Simulation summary

| Compound | Symmetry | Case | Theory | Remark | Result |
|---|---|---|---|---|---|
| SnAu2F8 | P-1 | sheet, 2 layers | rVV10 | - | computed smallest direct gap 1.449 eV |
| GaSc2Y3N6 | Cm | C-on-N substitution (C_N) (next to 2 Ga, 3 Sc and 1 Y), 1 in every 18 substituted | hybrid DFT (HSE06) | - | computed width of the largest electronic gap close to EF 1.364 eV; computed electronic gap between occupied and empty levels 0.000 eV |
| TiZr2S2Se4 | C2/m | - | HSE06+D3(BJ) | - | computed bandgap 0.79 eV |
| ordered InP0.5As0.5 | Cm | Se-on-P substitution (Se_P) (site 1 of 4), 1 in every 8 substituted | DFT (r2SCAN) | - | energy of substitution 0.19 eV |
| Sr3Ag2 | R-3 | Ba substituting for Sr (14-fold site), 5.56% Ba | hybrid DFT (HSE06) | - | electronic DOS in a window of about ±0.4 eV centered on the Fermi energy 0.651 states/eV per atom |
| AuCsSe2S | C2/c | (001) surface plane, 14.1-Å-thick slab | sX-LDA | - | electron affinity 3.28 eV |
| WMoSe4 | R3m | neutral Mo vacancy, 24-atom cell, from the pure elements | DFT (r2SCAN) | doubtful: it includes the strain energy of another functional's geometry | ΔEf 5.56 eV |
| Al2AuAgO4 | P-6m2 | neutral antisite Ag on the Al sublattice (Ag_Al), 32 atoms/cell | DFT (r2SCAN) | doubtful: the moment doesn't fit the electron count, so bands are partly filled on this k-mesh | total spin moment ms of the cell 0.608 μB; highest spin moment of any atom 0.278 μB |
| NpI3 | Cmcm | sheet, 2 layers | HSE06+D3(BJ) | - | electron affinity 3.83 eV |
| Mg2EuSb2 | P-3m1 | Yb-on-Eu substitution (Yb_Eu), 1 in every 6 substituted | DFT (r2SCAN) | - | energy of substitution 0.42 eV |
| Zr6NO | P-31c | B-on-O substitution (B_O), 1 in every 4 substituted | DFT (LDA) | - | electronic DOS in a window of about ±0.4 eV centered on the Fermi energy 0.806 states/eV per atom |
| NiPo | P63/mmc | Au-on-Ni substitution (Au_Ni), 1 in every 16 substituted | DFT (r2SCAN) | - | electronic DOS in a window of about ±0.4 eV centered on the Fermi energy 0.614 states/eV per atom |
| K2S3 | Cmc21 | (100) surface plane, 3.6-Å-thick slab | DFT (LDA) | doubtful: it includes the strain energy of another functional's geometry | specific surface energy 0.41 J/m² |
| Bi2In3Au9Sb | R3 | - | SevenNet-l3i5 (machine-learned potential) | - | E_f -0.09 eV per atom |
| PdAuAl4 | P4/mmm | (101) surface, 13.7 Å film | DFT (r2SCAN) | - | mean NN distance 2.534 angstrom; slab thickness between the outermost nuclei 11.53 angstrom; shortest interatomic contact 2.496 angstrom |
| V2ZnO6 | Amm2 | neutral antisite Zn on the vanadium sublattice (Zn_V) (7-fold site), 36-atom supercell, elemental reference states | r²SCAN+D3(BJ)-ATM | - | ΔEf 9.59 eV |